| crystal | symmetry | system | method | remark | result |
|---|---|---|---|---|---|
| fluorite CeO2 | - | Au on Ce's site | r2SCAN | the spin is unsure | number of unpaired electrons per defect of charge +1 0.0; number of unpaired electrons per defect of charge -1 0.0 |
| InAl3P4 | P-43m, #215 | potassium incorporated on the indium sublattice (K_In), chemically ordered alloy | r2SCAN | the spin is unsure | number of unpaired electrons per defect of charge +3 1; number of unpaired electrons per defect of charge 0 2; number of unpaired electrons per defect of charge -1 1; number of unpaired electrons per defect of charge -2 0.0; local magnetic moment on the K atom in charge state +3, within its PAW sphere 0.01 Bohr magnetons; local magnetic moment on the K atom in charge state 0, within its PAW sphere 0.08 Bohr magnetons |